DFT results

pristine (0001) facet of β-phase Si3N4, surface Si atom (bonded to 3 N and H; 0.3 Å below the adsorbate-free surface's top heavy atom) beside intact adsorbed Si2H6, adsorbed at an areal density of 0.67/nm²
functional: HSE06 ΔSCF on r2SCAN+rVV10 geometries
remark: its lab check passed, but had no case like this; the surface is metastable, as it has a lower form; at best metastable, as a reacted form is lower
Si 2p3/2 BE (vs. E_vac of the adsorbate-free surface, one-point calibration to experiment): 107.03 eV
Si 2p3/2 core-level shift with respect to the substrate line: 0.22 eV

hydrogen-passivated Si0.5Ge0.5(100)-2×1 surface (one H on each dimer atom), surface Si atom (bonded to 3 Ge, and to Zr of the adsorbate; level with the adsorbate-free surface's top heavy atom) beside the adsorbed product of the step Si-H* + ZrCl4 → Si-ZrCl3* + HCl, adsorbed at an areal density of 0.82/nm²
functional: HSE06 ΔSCF on r2SCAN+rVV10 geometries
remark: its lab check passed, but had no case like this; one random arrangement of the alloy; the product may have lower forms
Si 2p3/2 BE (vs. E_vac of the adsorbate-free surface, one-point calibration to experiment): 103.73 eV
Si 2p3/2 core-level shift with respect to the substrate line: -0.27 eV